DFT results

| crystal | space group | theory | B<sub>0</sub> [GPa] |
|---|---|---|---|
| Al<sub>2</sub>InPAs<sub>2</sub> | P3m1 | PBEsol | 70 |
| Co<sub>2</sub>MoTi<sub>2</sub>Ta | Fmm2 | PBEsol | 209 |
| TaV2C2 | R-3m | MACE-MPA-0 (machine-learned potential) | 254 |
| PdRuSi | F-43m | LDA | 226 |